Computed values

At the HSE06 hybrid DFT level, hexagonal Ba₃SmIr₂O₉ [P6₃/mmc, hexagonal] (remark: 4f moments left out) shows a largest sphere-integrated Ir moment magnitude of 0.19 μB.